thallium tin telluride (Tl2SnTe2) (space group Cm, monoclinic) was studied in r²SCAN+rVV10, where its formation energy equals -0.29 eV per atom.